At the r2SCAN on HSE06 geometries level, the Zr$_{\mathrm{Hf}}$-La$_{\mathrm{Hf}}$ associate in polar orthorhombic HfO$_2$ (space group Pca2$_1$, No. 29) (charge 0, spin 1/2, about C1 symmetry, nucleus: Hf with 7 O at 2.01 to 2.32 Å, 2.09 Å from the atom with the most spin) (remark: a lower, rearranged state exists; the electron may be partly the host's own) shows a Voronoi atomic spin population ρ of -0.010 electrons.